Simulation summary

compound & space group & system & functional & remark & result \\
\hline
TiTaMoIr & - & (110) surface slab, thickness ≈ 9 Å, Ni substituted for the outermost Ir & HSE06 hybrid DFT & - & vacuum work function 4.60 eV \\
TiNi2Si3 & I4/mmm & (101) surface, 3.7 Å film & PET-OMat-S (machine-learned potential) & - & surface energy per unit area 1.82 J m⁻² \\
MgInVCl$_6$ & P312 & neutral native vanadium interstitial, 27-site supercell, all Δμ = 0 relative to the elemental phases & MACE-MPA-0 (machine-learned potential) & doubtful: it relaxed to a cell whose proportions differ from the given one's by over 8% & E$_f$ -0.28 eV \\
LaCoN$_3$(0 1 0) surface & C2/m & slab thickness = 4.0 Å & r2SCAN meta-GGA & - & theoretical smallest direct gap 0.683 eV \\